According to RPBE//rev-vdW-DF2, HiPr-amd adsorbed on Al/Cu-terminated θ-CuAl2(101) (HiPr-amd: N,N'-diisopropylacetamidine) (remark: the same calculation in rev-vdW-DF2 missed its lab check) has a ΔE_ads (negative for stable adsorption) of -0.20 eV and a ΔE_form with CH₄, NH₃ and H₂ gases as the energy reference of 8.05 eV.